Calculated properties

When the reaction CH2ClI⁺(g) → CH2I(g) + Cl⁺(g) is calculated with ωB97M-V//ωB97X-D3(BJ) (remark: not checked against measurements), the dissociation energy at 0 K is 6.71 eV.

When the gas-phase dissociation SiMe3I⁺ → SiMe3⁺ + I is calculated with ωB97M-V//ωB97X-D3(BJ) (remark: not checked against measurements), the dissociation energy at 0 K is 0.82 eV.

We ran ωB97M-V//ωB97X-D3(BJ) on HfClBr2⁺ formation from gaseous HfClBr3⁺ by neutral loss of Br (remark: not checked against measurements) and found that its dissociation energy at 0 K is 1.60 eV.

When the gas-phase dissociation MoF3Cl3⁺ → MoF3Cl2 + Cl⁺ is calculated with ωB97M-V//ωB97X-D3(BJ) (remark: not checked against measurements), the dissociation energy at 0 K is 3.67 eV.

When the gas-phase dissociation PhNMe2⁺ → C7H8N (SMILES C[N]c1ccccc1) + CH3⁺ (parent molecule: N,N-dimethylaniline) is calculated with ωB97M-V//ωB97X-D3(BJ) (remark: not checked against measurements), the dissociation energy at 0 K is 5.60 eV.

When the gas-phase dissociation AlH3(PMe3)⁻ (in loosely held pieces) → AlH2(PMe3)⁻ + H is calculated with ωB97M-V//ωB97X-D3(BJ) (remark: not checked against measurements; the ion is at best metastable; a dipole-bound anion wouldn't show in this basis), the dissociation energy at 0 K is 2.52 eV.

We ran ωB97M-V//ωB97X-D3(BJ) on the gas-phase dissociation CF3COOH⁺ → CF3CO2⁺ (as loosely held pieces) + H (parent molecule: trifluoroacetic acid) (remark: not checked against measurements) and found that its dissociation energy at 0 K is 0.87 eV.

When IrOI⁻(g) → IrI⁻(g) + O(g) is calculated with ωB97M-V//ωB97X-D3(BJ) (remark: not checked against measurements; a ground state's spin is unsure), the dissociation energy at 0 K is 5.51 eV.

We ran ωB97M-V//ωB97X-D3(BJ) on the gas-phase dissociation SiMe3(OtBu)⁺ → SiMe2(OtBu)⁺ + CH3 (remark: not checked against measurements) and found that its dissociation energy at 0 K is 0.64 eV.

We ran ωB97M-V//ωB97X-D3(BJ) on the gas-phase dissociation RuO(OH)⁺ → RuO + OH⁺ (remark: not checked against measurements) and found that its dissociation energy at 0 K is 8.46 eV.

We ran ωB97M-V//ωB97X-D3(BJ) on the gas-phase reaction RuF2(OH)⁻ → RuF2 + OH⁻ (remark: not checked against measurements; a ground state's spin is unsure) and found that its dissociation energy at 0 K is 3.12 eV.

When the gas-phase dissociation MoCpMe2⁻ → MoMe2 + Cp⁻ is calculated with ωB97M-V//ωB97X-D3(BJ) (remark: not checked against measurements; a ground state's spin is unsure), the dissociation energy at 0 K is 2.43 eV.